Relaxed structures from a DFT study of Y on Zn's site in MgZnSe2 (P-4m2)

They can include metastable forms and reference structures, such as a clean host or a free molecule. Learned potentials proposed many of the starting structures, and made any amorphous part.

A periodic cell (Mg12Se24YZn11, charge +1), relaxed in r2SCAN+rVV10:
48
Lattice="-4.0806 -8.1612 -5.8158 4.0806 -8.1612 5.8158 -8.1612 4.0806 5.8158" pbc="T T T"
Zn -6.23 -6.131 -2.904
Y -2.036 -6.131 -2.899
Se -6.083 -4.093 -1.553
Se -2.082 -12.281 -1.545
Se -6.115 -8.148 -1.517
Se -2.042 -8.365 -1.379
Se -2.041 -3.889 -1.387
Mg -8.126 -4.138 -0.068
Mg -8.159 -8.16 0.001
Mg -4.144 -8.195 0.081
Mg -4.139 -4.043 0.08
Se -0.187 -14.281 1.386
Se -7.955 -2.038 1.396
Se -0.006 -10.254 1.537
Se -8.145 -6.115 1.526
Se -4.076 -6.115 1.526
Se -0.003 -6.118 1.501
Se -4.101 -10.237 1.557
Se -4.034 -1.997 1.55
Se 0.017 -1.987 1.552
Zn -6.138 -10.212 2.917
Zn -2.054 -10.199 2.907
Zn -10.184 -6.22 2.871
Zn -6.108 -6.124 2.912
Zn -2.028 -6.102 2.893
Zn -2.014 -2.036 2.938
Zn -6.011 -2.034 2.966
Se -2.012 -8.146 4.25
Se -6.123 -12.246 4.301
Se -6.112 -8.165 4.286
Se 2 -8.129 4.266
Se -6.122 -4.085 4.297
Se -2.045 -4.08 4.287
Se -6.13 0.011 4.306
Mg -8.189 -8.113 5.726
Mg -4.04 -8.098 5.745
Mg -0.015 -8.148 5.815
Mg -4.073 -4.075 5.818
Mg -0.023 -4.08 5.816
Mg -8.1 -4.118 5.885
Mg -8.105 0.045 5.891
Se -4.095 -6.122 7.338
Se -0.064 -6.117 7.332
Se -4.075 -2.037 7.331
Zn -2.069 -6.12 8.733
Zn -6.13 -6.034 8.684
Zn -6.119 -2.042 8.685
Mg -4.117 -4.13 11.552

A periodic cell (Mg12Se24YZn11, charge -1), relaxed in r2SCAN+rVV10:
48
Lattice="-4.0806 -8.1612 -5.8158 4.0806 -8.1612 5.8158 -8.1612 4.0806 5.8158" pbc="T T T"
Zn -6.114 -6.134 -2.922
Se -6.04 -4.094 -1.552
Se -1.971 -12.265 -1.53
Se -6.058 -8.172 -1.55
Se -2.11 -8.495 -1.403
Se -2.149 -3.759 -1.378
Mg -8.129 -4.16 -0.123
Mg -4.016 -12.233 -0.026
Mg -8.09 -8.16 -0.021
Mg -4.132 -8.212 0.082
Mg -4.156 -3.91 0.189
Se -8.009 -2.075 1.26
Se -0.043 -14.288 1.433
Se 0.015 -10.114 1.447
Se 0.025 -2.133 1.446
Se -8.091 -6.118 1.506
Se -3.995 -6.112 1.496
Se -4.057 -10.247 1.573
Se 0.042 -6.107 1.61
Se -4.194 -1.969 1.73
Zn -10.192 -6.263 2.782
Zn -2.048 -2.044 2.783
Zn -6.119 -10.225 2.912
Zn -1.97 -10.191 2.899
Zn -6.041 -6.141 2.885
Zn -1.983 -6.097 2.958
Y -10.001 -2.036 3.105
Zn -7.233 -2.043 3.8
Se -6.126 -12.256 4.26
Se -6.088 -8.179 4.254
Se -1.948 -8.159 4.292
Se 2.057 -8.129 4.308
Se -5.99 -4.196 4.307
Se -1.974 -4.039 4.295
Se -6.004 0.105 4.298
Mg -4.026 -8.131 5.727
Mg -8.105 -3.921 5.704
Mg -8.119 -0.145 5.694
Mg -8.105 -8.11 5.797
Mg -4.002 -4.104 5.819
Mg -8.141 4.015 5.796
Mg 0.054 -8.264 5.902
Se -4.055 -6.153 7.333
Se 0.039 -6.112 7.296
Se -4.053 -2.045 7.319
Zn -6.136 -5.983 8.645
Zn -1.994 -6.117 8.683
Zn -6.073 -2.045 8.748

A periodic cell (Mg12Se24YZn11, charge -3), relaxed in r2SCAN+rVV10:
48
Lattice="-4.0806 -8.1612 -5.8158 4.0806 -8.1612 5.8158 -8.1612 4.0806 5.8158" pbc="T T T"
Y -2.385 -6.353 -2.94
Zn -5.132 -6.114 -2.023
Se -2.131 -12.142 -1.676
Se -6.279 -8.374 -1.556
Se -6.371 -3.96 -1.462
Se -2.006 -3.965 -1.472
Se -1.948 -8.497 -1.282
Mg -0.147 -12.175 -0.181
Mg -4.159 -7.975 -0.156
Mg -4.187 -4.281 -0.151
Mg -3.992 -12.31 0.021
Mg -0.001 -4.127 0.036
Mg 0.075 -8.221 0.112
Mg -12.094 -4.123 0.104
Mg -8.429 -4.046 0.101
Se -0.483 -14.199 1.239
Se -4.121 -10.123 1.417
Se -4.133 -2.177 1.44
Se -7.996 -6.182 1.479
Se -0.151 -2.151 1.52
Se -8.057 -1.939 1.516
Se -0.015 -10.286 1.572
Se 0.043 -6.166 1.563
Se -4.004 -6.123 1.643
Zn -10.207 -5.006 2.007
Zn -6.117 -10.204 2.804
Zn -2.149 -10.223 2.874
Zn 2.017 -10.143 2.932
Zn -6.059 -6.135 2.938
Zn -2.154 -2.198 2.874
Zn -6.054 -2.002 2.905
Zn -1.969 -6.144 2.973
Zn 2.041 -6.103 3.088
Se -6.197 -12.252 4.122
Se -6.121 -8.201 4.292
Se -1.982 -8.199 4.282
Se 2.08 -8.191 4.347
Se -6.118 -4.063 4.307
Se -6.165 0.031 4.284
Se -2.028 -4.145 4.36
Mg -4.04 -8.151 5.754
Mg -4.077 -4.064 5.823
Mg -4.128 -0.034 5.816
Mg 0.032 -8.17 5.885
Se -4.173 -6.13 7.283
Se -0.031 -6.156 7.352
Se -4.153 -2.056 7.357
Zn -2.062 -6.129 8.566

A periodic cell (Mg12Se24YZn11, charge -2, atomic moments summing to 0.5 μB), relaxed in r2SCAN+rVV10:
48
Lattice="-4.0806 -8.1612 -5.8158 4.0806 -8.1612 5.8158 -8.1612 4.0806 5.8158" pbc="T T T"
Zn -6.099 -6.137 -2.941
Se -6.054 -8.173 -1.554
Se -6.042 -4.096 -1.572
Se -1.967 -12.268 -1.511
Se -2.121 -8.524 -1.42
Se -2.162 -3.729 -1.384
Mg -8.107 -4.147 -0.11
Mg -4.021 -12.227 -0.021
Mg -8.079 -8.159 -0.021
Mg -4.122 -8.207 0.071
Mg -4.158 -3.934 0.171
Se -7.956 -2.074 1.262
Se -0.012 -14.29 1.429
Se -0.003 -10.084 1.43
Se -0.004 -2.163 1.427
Se -8.1 -6.123 1.506
Se -4.006 -6.121 1.505
Se -4.063 -10.238 1.576
Se 0.068 -6.108 1.651
Se -4.184 -1.98 1.695
Zn -10.22 -6.283 2.77
Zn -2.055 -2.046 2.783
Zn -6.117 -10.223 2.906
Zn -1.966 -10.184 2.896
Zn -6.052 -6.147 2.876
Zn -1.984 -6.094 2.946
Y -10.009 -2.032 3.149
Zn -7.221 -2.045 3.778
Se -6.114 -12.252 4.265
Se -6.081 -8.183 4.263
Se -1.953 -8.151 4.284
Se 2.064 -8.13 4.327
Se -5.998 -4.217 4.325
Se -1.976 -4.041 4.297
Se -6.006 0.121 4.316
Mg -4.013 -8.14 5.742
Mg -8.139 -3.866 5.684
Mg -8.149 -0.201 5.674
Mg -8.099 -8.1 5.813
Mg -4 -4.105 5.821
Mg -8.132 4.005 5.809
Mg 0.042 -8.246 5.898
Se -4.052 -6.147 7.338
Se 0.034 -6.102 7.302
Se -4.054 -2.045 7.326
Zn -6.155 -5.97 8.634
Zn -1.994 -6.114 8.682
Zn -6.057 -2.046 8.775

A periodic cell (Mg12Se24YZn11, atomic moments summing to 0.5 μB), relaxed in r2SCAN+rVV10 with forces of up to 0.19 eV/Å left:
48
Lattice="-4.0806 -8.1612 -5.8158 4.0806 -8.1612 5.8158 -8.1612 4.0806 5.8158" pbc="T T T"
Zn -6.15 -6.155 -2.935
Se -6.076 -4.103 -1.594
Se -2.016 -12.283 -1.466
Se -6.131 -8.17 -1.524
Se -2.131 -8.485 -1.41
Se -2.129 -3.748 -1.406
Mg -8.117 -4.179 -0.116
Mg -4.082 -12.244 0.012
Mg 0.014 -12.22 0.047
Mg -0.042 -4.243 -0.044
Mg 0.007 -0.043 0.048
Mg -4.158 -8.207 0.071
Mg -4.16 -4.03 0.077
Se -7.835 -2.057 1.258
Se -0.01 -10.102 1.459
Se -8.156 -6.128 1.525
Se -4.062 -6.121 1.526
Se 0.014 -2.142 1.481
Se 0.01 -14.297 1.555
Se -4.102 -10.237 1.577
Se -4.03 -2.01 1.589
Se 0.041 -6.113 1.653
Zn -6.137 -10.215 2.935
Zn -2.014 -10.191 2.877
Zn 1.978 -10.025 2.857
Zn -10.228 -6.288 2.857
Zn -6.108 -6.137 2.907
Zn -2.027 -6.089 2.934
Zn -1.971 -2.056 2.917
Zn 2.088 -6.118 2.979
Zn -6.04 -2.035 2.988
Y -9.815 -2.037 3.13
Se -6.144 -12.252 4.305
Se -6.131 -8.167 4.298
Se -1.995 -8.15 4.252
Se -6.112 -4.108 4.288
Se -2.045 -4.069 4.323
Se -6.128 0.024 4.297
Se 2.06 -8.115 4.35
Mg -4.037 -8.084 5.72
Mg -0.003 -8.171 5.833
Mg -4.088 -4.083 5.833
Mg -8.198 -3.902 5.759
Mg -4.09 -0.011 5.817
Se -4.106 -6.128 7.349
Se -0.03 -6.125 7.342
Se -4.081 -2.042 7.354
Zn -2.057 -6.114 8.726

A periodic cell (Mg12Se24YZn11, charge +1), relaxed in r2SCAN+rVV10 with forces of up to 0.40 eV/Å left:
48
Lattice="-4.0806 -8.1612 -5.8158 4.0806 -8.1612 5.8158 -8.1612 4.0806 5.8158" pbc="T T T"
Zn -6.229 -6.142 -2.912
Se -6.066 -4.1 -1.582
Se -2.083 -12.293 -1.54
Se -6.129 -8.147 -1.515
Se -2.017 -3.944 -1.437
Se -2.054 -8.408 -1.338
Mg -8.108 -4.123 -0.108
Mg -8.176 -8.134 0.006
Mg -4.108 -4.05 0.037
Mg -4.173 -8.187 0.103
Se -0.184 -14.302 1.379
Se -7.924 -2.019 1.351
Se 0 -10.265 1.533
Se -8.172 -6.079 1.523
Se -4.098 -6.096 1.529
Se -0.003 -6.107 1.507
Se -4.016 -2.006 1.521
Se 0.012 -1.996 1.546
Se -4.109 -10.242 1.56
Zn -6.153 -10.203 2.906
Zn -2.052 -10.196 2.89
Zn -10.199 -6.235 2.885
Zn -6.135 -6.091 2.904
Zn -2.039 -6.095 2.88
Y -10.174 -2.09 2.888
Zn -5.988 -2.005 2.938
Zn -2.015 -2.031 2.932
Se 1.999 -8.164 4.236
Se -2.014 -8.142 4.224
Se -6.132 -12.236 4.288
Se -6.132 -8.147 4.264
Se -6.137 -4.051 4.282
Se -2.05 -4.075 4.274
Se -6.127 0.03 4.284
Mg -8.191 -8.13 5.731
Mg -4.049 -8.081 5.708
Mg -0.015 -8.152 5.789
Mg -4.081 -4.053 5.796
Mg -0.031 -4.081 5.81
Mg -8.093 -4.119 5.905
Mg -8.106 0.04 5.872
Se -4.086 -6.109 7.31
Se -0.055 -6.125 7.319
Se -4.09 -2.023 7.326
Zn -6.113 -6.076 8.661
Zn -2.063 -6.102 8.708
Zn -6.123 -2.052 8.692
Mg -4.135 -4.142 11.537

A periodic cell (Mg12Se24YZn11, atomic moments summing to 0.5 μB), relaxed in r2SCAN+rVV10 with forces of up to 0.23 eV/Å left:
48
Lattice="-4.0806 -8.1612 -5.8158 4.0806 -8.1612 5.8158 -8.1612 4.0806 5.8158" pbc="T T T"
Zn -6.314 -6.083 -2.843
Se -2.072 -12.307 -1.584
Se -2.053 -4.114 -1.561
Se -6.111 -8.167 -1.52
Se -6.223 -4.095 -1.434
Se -2.037 -8.487 -1.264
Mg -8.144 -8.155 0.011
Mg -12.125 -4.053 0.031
Mg -4.099 -4.08 -0.011
Mg -0.023 -4.072 -0.01
Mg -4.158 -8.215 0.111
Mg -8.347 -4.038 0.075
Se -0.354 -14.223 1.427
Se -7.817 -1.962 1.438
Se -8.116 -6.132 1.544
Se -4.069 -6.116 1.531
Se 0.012 -6.125 1.499
Se -3.976 -2.052 1.528
Se 0.019 -2.044 1.526
Se -4.1 -10.274 1.565
Se 0.002 -10.272 1.576
Y -10.21 -2.44 2.685
Zn -2.056 -10.264 2.937
Zn -6.16 -10.242 2.883
Zn 2.037 -10.208 2.929
Zn -10.177 -6.211 2.852
Zn -6.099 -6.14 2.926
Zn -2.012 -6.127 2.887
Zn -1.979 -2.064 2.924
Zn -5.935 -1.998 2.965
Se -6.148 -12.294 4.178
Se -1.995 -8.172 4.234
Se -6.122 -8.204 4.29
Se 2.104 -8.197 4.301
Se -6.108 -4.083 4.292
Se -2.028 -4.105 4.29
Se -6.111 0.024 4.327
Mg -8.209 -8.131 5.746
Mg -4.028 -8.129 5.741
Mg 0.032 -8.197 5.787
Mg -4.064 -4.096 5.81
Mg 0.008 -4.12 5.812
Mg -8.072 -4.146 5.913
Se -0.091 -6.171 7.311
Se -4.139 -6.142 7.308
Se -4.1 -2.05 7.313
Zn -2.107 -6.165 8.668
Zn -6.12 -2.112 8.714

A periodic cell (Mg24Se48YZn23, charge -1), relaxed in r2SCAN+rVV10:
96
Lattice="0 8.1612 11.6317 8.1612 -12.2419 0 8.1612 12.2419 0" pbc="T T T"
Mg 12.232 -4.06 0.01
Mg 12.213 0.025 0.015
Mg 8.148 0.099 0.078
Mg 8.149 3.986 0.09
Se 4.23 2.051 1.29
Se 8.075 -10.19 1.492
Se 8.144 -6.09 1.504
Se 4.07 -2.056 1.537
Se 8.17 -2.025 1.513
Se 12.226 -2.016 1.529
Se 12.214 2.058 1.526
Se 4.071 6.149 1.538
Se 8.162 6.129 1.496
Se 12.235 6.117 1.519
Se 8.128 10.206 1.507
Se 8.033 2.039 1.633
Zn 10.099 2.052 2.811
Zn 6.109 -6.13 2.902
Zn 10.17 -5.927 2.875
Zn 6.139 -2.077 2.912
Zn 10.181 -1.949 2.924
Zn 14.215 2.049 2.915
Zn 10.182 6.057 2.903
Zn 6.146 6.179 2.911
Zn 10.168 10.032 2.86
Zn 6.1 10.238 2.912
Y 2.231 2.046 3.126
Zn 4.996 2.049 3.837
Se 6.107 -4.116 4.295
Se 10.193 -3.968 4.32
Se 6.198 -0.134 4.336
Se 14.265 0.023 4.309
Se 10.218 0.06 4.302
Se 10.218 4.048 4.285
Se 14.264 4.082 4.296
Se 6.202 4.231 4.326
Se 10.192 8.072 4.303
Se 6.107 8.222 4.298
Se 1.934 4.431 4.448
Se 10.093 11.913 4.444
Mg 4.096 0.147 5.75
Mg 4.102 3.95 5.746
Mg 8.138 -4.046 5.826
Mg 8.19 -0.001 5.835
Mg 12.228 0.001 5.835
Mg 8.196 4.106 5.823
Mg 12.225 4.105 5.822
Mg 4.078 8.14 5.843
Mg 8.145 8.159 5.822
Mg 12.234 8.214 5.831
Mg 16.219 4.163 5.914
Mg 8.063 12.182 5.926
Se 8.144 2.055 7.346
Se 12.244 2.058 7.34
Se 4.07 6.065 7.314
Se 12.219 6.151 7.343
Se 12.222 10.278 7.32
Se 8.184 14.3 7.339
Se 8.115 -6.048 7.401
Se 8.161 -2.032 7.378
Se 8.169 6.131 7.362
Se 4.076 10.198 7.364
Se 8.131 10.151 7.413
Se 4.062 2.05 7.469
Zn 6.08 -2.016 8.7
Zn 10.199 -2.04 8.745
Zn 10.188 2.062 8.703
Zn 2.052 6.128 8.698
Zn 6.1 6.123 8.694
Zn 10.189 6.159 8.75
Zn 10.22 10.206 8.743
Zn 6.129 14.295 8.711
Zn 6.123 2.056 8.766
Zn 14.228 6.159 8.753
Zn 6.089 10.184 8.788
Zn 10.192 14.28 8.809
Se 6.118 0.003 10.116
Se 10.193 0.029 10.093
Se 2.02 4.117 10.126
Se 6.12 4.106 10.121
Se 10.207 4.09 10.101
Se 14.259 4.093 10.1
Se 6.14 8.123 10.112
Se 2.02 8.151 10.105
Se 10.177 8.176 10.136
Se 14.242 8.195 10.113
Se 10.164 12.23 10.145
Se 6.162 12.277 10.091
Mg 8.157 0.023 11.615
Mg 4.074 4.077 11.629
Mg 8.165 4.119 11.617
Mg 4.085 8.105 11.578
Mg 16.291 8.165 11.605
Mg 12.229 12.243 11.624
Mg 4.103 12.313 11.566
Mg 8.135 16.325 11.62

A periodic cell (Mg24Se48YZn23, atomic moments summing to 0.4 μB), relaxed in r2SCAN+rVV10:
96
Lattice="0 8.1612 11.6317 8.1612 -12.2419 0 8.1612 12.2419 0" pbc="T T T"
Mg 8.182 -8.17 0.023
Mg 0.007 0.009 0.004
Mg 8.165 4.072 -0.001
Se 4.369 2.046 1.286
Se 8.146 -6.084 1.489
Se 4.075 -2.055 1.521
Se 8.174 -2.016 1.513
Se 12.245 -2.028 1.516
Se 8.23 2.038 1.522
Se 12.251 2.044 1.517
Se 4.075 6.138 1.519
Se 8.161 6.112 1.516
Se 12.245 6.111 1.51
Se 8.134 10.178 1.493
Se 8.19 -10.205 1.572
Zn 10.166 10.008 2.846
Zn 6.12 -6.111 2.892
Zn 10.167 -5.915 2.854
Zn 6.135 -2.05 2.893
Zn 10.208 -1.967 2.896
Zn 6.228 2.036 2.945
Zn 10.243 2.043 2.914
Zn 14.267 2.038 2.906
Zn 6.127 6.13 2.903
Zn 10.207 6.056 2.892
Zn 6.117 10.2 2.908
Y 2.393 2.041 3.149
Se 6.129 -4.079 4.279
Se 10.212 -3.966 4.306
Se 6.13 -0.017 4.28
Se 10.2 0.029 4.309
Se 14.267 0 4.291
Se 6.13 4.092 4.277
Se 10.207 4.057 4.301
Se 14.28 4.087 4.274
Se 10.215 8.057 4.296
Se 6.121 8.165 4.287
Se 1.978 4.43 4.4
Se 10.136 11.899 4.404
Mg 8.162 -4.062 5.815
Mg 8.154 0 5.826
Mg 12.236 -0.006 5.825
Mg 4.062 0.162 5.78
Mg 4.062 3.925 5.779
Mg 8.16 4.071 5.813
Mg 12.249 4.099 5.814
Mg 4.09 8.131 5.828
Mg 8.166 8.149 5.803
Mg 12.258 8.203 5.819
Mg 16.256 4.152 5.867
Mg 8.091 12.191 5.875
Se 12.254 2.05 7.328
Se 4.1 6.05 7.293
Se 8.183 6.109 7.322
Se 12.259 6.144 7.332
Se 4.087 10.188 7.342
Se 12.264 10.279 7.294
Se 8.204 14.297 7.305
Se 8.16 -6.07 7.381
Se 8.168 -2.033 7.351
Se 8.158 2.04 7.351
Se 8.16 10.156 7.37
Se 4.115 2.045 7.472
Zn 6.108 -2.026 8.704
Zn 10.21 -2.041 8.722
Zn 10.208 2.052 8.704
Zn 2.081 6.112 8.695
Zn 6.128 6.097 8.668
Zn 10.219 6.134 8.705
Zn 14.279 6.155 8.744
Zn 6.117 10.185 8.729
Zn 10.243 10.212 8.694
Zn 6.151 14.305 8.676
Zn 6.16 2.035 8.8
Zn 10.206 14.288 8.763
Se 6.173 12.269 10.047
Se 6.152 -0.023 10.136
Se 10.202 0.009 10.097
Se 2.037 4.098 10.114
Se 6.138 4.107 10.116
Se 10.221 4.09 10.087
Se 14.282 4.084 10.08
Se 6.165 8.122 10.059
Se 2.043 8.154 10.097
Se 10.223 8.171 10.086
Se 14.293 8.189 10.114
Se 10.2 12.231 10.108
Mg 4.125 8.075 11.54
Mg 4.128 12.334 11.53
Mg 4.09 4.07 11.619
Mg 8.182 4.12 11.608
Mg 12.253 4.093 11.619
Mg 8.183 8.174 11.609
Mg 12.248 8.17 11.625
Mg 12.247 12.238 11.618
Mg 8.147 16.304 11.61

A periodic cell (Mg24Se48YZn23, charge +1), relaxed in r2SCAN+rVV10:
96
Lattice="0 8.1612 11.6317 8.1612 -12.2419 0 8.1612 12.2419 0" pbc="T T T"
Mg 4.09 -4.09 0
Mg 8.181 -0.018 0.006
Mg 12.237 -0.017 0.004
Mg 8.161 8.15 0.001
Se 7.986 -10.207 1.395
Se 4.281 2.043 1.388
Se 8.168 -6.125 1.524
Se 4.086 -2.048 1.533
Se 8.162 -2.048 1.533
Se 12.25 -2.047 1.532
Se 8.212 2.034 1.508
Se 12.211 2.034 1.51
Se 4.09 6.12 1.52
Se 8.166 6.108 1.519
Se 12.252 6.109 1.518
Se 8.164 10.191 1.535
Zn 6.12 -6.119 2.901
Zn 10.211 -5.984 2.872
Zn 6.133 -2.052 2.918
Zn 10.206 -2.013 2.9
Y 2.055 2.021 2.923
Zn 6.25 2.038 2.939
Zn 10.211 2.029 2.925
Zn 14.174 2.034 2.939
Zn 6.134 6.125 2.899
Zn 10.211 6.075 2.887
Zn 10.206 10.049 2.879
Zn 6.116 10.189 2.918
Se 6.124 -4.09 4.292
Se 10.209 -4.026 4.309
Se 6.123 -0.003 4.296
Se 10.208 0.001 4.301
Se 14.29 -0.007 4.298
Se 6.129 4.081 4.288
Se 10.211 4.061 4.288
Se 14.294 4.078 4.288
Se 10.204 8.082 4.301
Se 6.125 8.151 4.293
Se 2.055 4.285 4.416
Se 10.205 12.013 4.434
Mg 8.158 -4.074 5.822
Mg 8.17 -0.005 5.823
Mg 12.242 -0.007 5.825
Mg 8.178 4.07 5.81
Mg 12.243 4.069 5.811
Mg 8.16 8.131 5.819
Mg 12.248 8.131 5.819
Mg 4.094 8.168 5.826
Mg 4.145 -0.05 5.902
Mg 4.153 4.125 5.889
Mg 16.277 4.124 5.884
Mg 8.103 12.19 5.904
Se 8.164 -2.041 7.348
Se 4.076 2.044 7.335
Se 8.167 2.037 7.336
Se 12.25 2.036 7.337
Se 8.177 6.095 7.339
Se 12.24 6.095 7.339
Se 8.182 14.285 7.332
Se 8.16 -6.089 7.378
Se 4.101 6.154 7.382
Se 8.16 10.145 7.374
Se 12.252 10.147 7.372
Se 4.09 10.201 7.352
Zn 6.134 -2.061 8.731
Zn 10.206 -2.041 8.711
Zn 6.126 2.048 8.707
Zn 10.207 2.048 8.71
Zn 2.049 6.114 8.741
Zn 6.158 6.101 8.727
Zn 10.208 6.105 8.726
Zn 14.263 6.104 8.722
Zn 6.119 10.182 8.738
Zn 10.206 10.179 8.743
Zn 6.131 14.296 8.701
Zn 10.21 14.28 8.74
Se 6.096 0.005 10.071
Se 10.208 0 10.093
Se 2.046 4.077 10.115
Se 6.128 4.068 10.108
Se 10.207 4.07 10.11
Se 14.289 4.071 10.105
Se 6.163 8.136 10.097
Se 10.209 8.138 10.111
Se 14.255 8.138 10.095
Se 2.046 8.166 10.111
Se 10.209 12.233 10.096
Se 6.164 12.252 10.068
Mg 4.123 12.304 11.548
Mg 8.135 0.056 11.555
Mg 8.167 4.083 11.63
Mg 12.249 4.086 11.626
Mg 4.12 8.093 11.567
Mg 16.295 8.088 11.568
Mg 8.175 12.239 11.622
Mg 12.241 12.238 11.622

A periodic cell (Mg12Se24YZn11, charge +1), relaxed in HSE06 with forces of up to 0.14 eV/Å left:
48
Lattice="-4.0806 -8.1612 -5.8158 4.0806 -8.1612 5.8158 -8.1612 4.0806 5.8158" pbc="T T T"
Zn -6.227 -6.133 -2.901
Y -2.035 -6.126 -2.9
Se -2.08 -12.274 -1.548
Se -6.113 -8.147 -1.51
Se -6.083 -4.097 -1.546
Se -2.039 -8.341 -1.381
Se -2.036 -3.907 -1.39
Mg -8.127 -4.134 -0.067
Mg -8.157 -8.16 0.005
Mg -4.14 -8.195 0.084
Mg -4.133 -4.042 0.078
Se -0.17 -14.285 1.392
Se -7.974 -2.037 1.4
Se -0.003 -10.253 1.531
Se -8.148 -6.112 1.523
Se -4.075 -6.114 1.523
Se -0.005 -6.117 1.495
Se -4.039 -1.998 1.55
Se 0.017 -1.989 1.548
Se -4.098 -10.239 1.554
Zn -6.139 -10.212 2.915
Zn -2.05 -10.203 2.906
Zn -10.183 -6.207 2.876
Zn -6.109 -6.123 2.911
Zn -2.027 -6.103 2.895
Zn -2.014 -2.034 2.938
Zn -6.017 -2.028 2.965
Se -6.126 -12.244 4.304
Se -6.118 -8.165 4.29
Se -2.015 -8.151 4.252
Se 2.003 -8.135 4.264
Se -6.121 -4.082 4.296
Se -2.045 -4.079 4.288
Se -6.128 0.015 4.311
Mg -8.193 -8.12 5.729
Mg -4.044 -8.103 5.744
Mg -0.013 -8.15 5.812
Mg -4.073 -4.077 5.815
Mg -0.02 -4.083 5.815
Mg -8.099 -4.119 5.884
Mg -8.106 0.046 5.89
Se -4.098 -6.124 7.332
Se -0.06 -6.12 7.332
Se -4.08 -2.04 7.331
Zn -2.072 -6.118 8.729
Zn -6.131 -6.042 8.687
Zn -6.123 -2.042 8.688
Mg -4.12 -4.128 11.554

A periodic cell (Mg12Se24YZn11, net moment 1 μB), relaxed in HSE06:
48
Lattice="-4.0806 -8.1612 -5.8158 4.0806 -8.1612 5.8158 -8.1612 4.0806 5.8158" pbc="T T T"
Mg -4.069 -8.206 -5.761
Zn -6.128 -6.152 -2.931
Se -6.079 -4.096 -1.584
Se -2.009 -12.278 -1.454
Se -6.127 -8.173 -1.521
Se -2.137 -8.473 -1.414
Se -2.134 -3.769 -1.416
Mg -0.042 -4.259 -0.053
Mg -8.123 -4.175 -0.11
Mg -4.079 -12.245 0.015
Mg 0.022 -12.217 0.053
Mg -4.161 -8.207 0.076
Mg -4.16 -4.032 0.077
Se -7.866 -2.057 1.276
Se -0.008 -10.094 1.444
Se 0.022 -14.296 1.545
Se -8.148 -6.127 1.519
Se -4.059 -6.12 1.522
Se 0.014 -2.15 1.469
Se -4.103 -10.237 1.574
Se -4.036 -2.008 1.575
Se 0.044 -6.114 1.653
Zn 1.979 -10.031 2.848
Zn -10.226 -6.289 2.849
Zn -6.142 -10.217 2.935
Zn -2.007 -10.187 2.872
Zn -6.105 -6.135 2.91
Zn -2.024 -6.094 2.939
Zn -1.972 -2.058 2.908
Zn 2.089 -6.117 2.986
Zn -6.043 -2.035 2.984
Y -9.855 -2.04 3.118
Se -6.145 -12.254 4.312
Se -6.132 -8.167 4.303
Se -2.001 -8.155 4.269
Se -6.112 -4.105 4.295
Se -2.044 -4.069 4.33
Se -6.128 0.022 4.303
Se 2.066 -8.123 4.357
Mg -4.045 -8.087 5.729
Mg 0.001 -8.165 5.833
Mg -4.088 -4.079 5.833
Mg -8.198 -3.886 5.751
Mg -4.088 -0.009 5.815
Se -4.099 -6.125 7.343
Se -0.016 -6.124 7.344
Se -4.084 -2.038 7.347
Zn -2.054 -6.115 8.725

A periodic cell (Mg12Se24YZn11, charge -1), relaxed in HSE06 with forces of up to 0.13 eV/Å left:
48
Lattice="-4.0806 -8.1612 -5.8158 4.0806 -8.1612 5.8158 -8.1612 4.0806 5.8158" pbc="T T T"
Zn -6.113 -6.134 -2.926
Se -6.043 -4.098 -1.556
Se -1.972 -12.267 -1.527
Se -6.053 -8.166 -1.545
Se -2.114 -8.479 -1.412
Se -2.157 -3.773 -1.386
Mg -8.127 -4.155 -0.121
Mg -4.015 -12.232 -0.022
Mg -8.083 -8.163 -0.017
Mg -4.126 -8.215 0.081
Mg -4.157 -3.919 0.181
Se -8.038 -2.073 1.256
Se -0.034 -14.288 1.43
Se 0.017 -10.116 1.448
Se 0.024 -2.13 1.447
Se -8.101 -6.119 1.504
Se -3.998 -6.116 1.495
Se -4.058 -10.246 1.575
Se 0.047 -6.108 1.612
Se -4.17 -1.97 1.704
Zn -10.197 -6.261 2.791
Zn -2.043 -2.045 2.796
Zn -6.116 -10.224 2.916
Zn -1.969 -10.192 2.901
Zn -6.048 -6.137 2.881
Zn -1.984 -6.098 2.955
Y -10.002 -2.039 3.112
Zn -7.195 -2.042 3.774
Se -6.127 -12.259 4.261
Se -6.09 -8.174 4.257
Se -1.954 -8.156 4.289
Se 2.059 -8.132 4.31
Se -5.988 -4.206 4.324
Se -1.971 -4.048 4.301
Se -6 0.117 4.321
Mg -4.026 -8.133 5.729
Mg -8.113 -3.916 5.698
Mg -8.129 -0.149 5.688
Mg -8.107 -8.108 5.798
Mg -3.997 -4.099 5.822
Mg -8.141 4.014 5.797
Mg 0.048 -8.252 5.895
Se -4.059 -6.15 7.33
Se 0.035 -6.108 7.298
Se -4.051 -2.045 7.324
Zn -6.138 -5.987 8.649
Zn -1.999 -6.121 8.683
Zn -6.07 -2.047 8.75
